DFT results

Crystal; System; Theory; Remark; Ratio of free-hole concentration to dopant concentration
heavily doped InSb (F-43m) with 1.56% substitution of Sb by C ([C] = 2.3×10²⁰ cm⁻³); ordered neutral dopants, r2SCAN+rVV10 lattice parameters of the pristine host, spin-orbit coupling neglected; r2SCAN meta-GGA; not checked against measurements; 1
heavily doped CdTe (F-43m) with 1.56% substitution of Te by N ([N] = 2.3×10²⁰ cm⁻³); ordered neutral dopants, r2SCAN+rVV10 lattice parameters of the pristine host, spin-orbit coupling neglected; r2SCAN meta-GGA; not checked against measurements; 1
heavily doped GaP (F-43m) with 1.56% substitution of Ga by Mg ([Mg] = 3.9×10²⁰ cm⁻³); neutral dopants on a regular lattice, r2SCAN cell of the dopant-free crystal, SOC off; TASK on r²SCAN geometries; not checked against measurements; 1
2H-MoS2 (P63/mmc) with Sb on 1% of the S sites (3.7×10²⁰ cm⁻³); bulk layered crystal, periodic array of neutral dopants, at the undoped r2SCAN+rVV10 lattice, no spin-orbit coupling; TASK on r²SCAN+rVV10 geometries; not checked against measurements; 1